Simulation summary

crystal  space group  system  method  substitutional energy [eV]
Ti5Mo5Ge3Si3  Cm  point defect Zr(Ti) (next to 2 Ge, 2 Mo, 3 Si and 4 Ti), 1-in-10 replacement  HSE  0.12